chalcopyrite-type zinc tin antimonide, -1% strain applied along the [110] axis
functional: PET-MAD-S 1.6+D3(BJ) (machine-learned potential)
remark: without LO-TO splitting
highest Γ-point phonon frequency: 213 cm-1